The (10-10) surface of HfS2 in P-3m1 (1T polytype, 15.7 Å slab, with a stepped cut in a cell of 3.63 × 11.75 Å, for the S atom 2.45 Å below the outermost atom) was studied in r²SCAN+rVV10 (remark: may depend on the slab's thickness), where its Bader charge equals -1.11 e and its shortest S-Hf distance equals 2.536 Å.
In on Hf's site next to N on O's site in monoclinic HfO2 in P21/c (charge +1, spin 1/2, on the O site with 3 Hf at a mean 2.08 Å, about C1 symmetry, nucleus: Hf with 7 O at 2.05 to 2.27 Å, 3.08 Å from the atom with the most spin) was studied in r²SCAN on HSE06 geometries (remark: the isotropic part lacks core polarization), where its isotropic ¹⁷⁷Hf hyperfine coupling a equals 17.6 MHz and its axial ¹⁷⁷Hf hyperfine coupling b (A∥ = a + 2b) equals 1.45 MHz.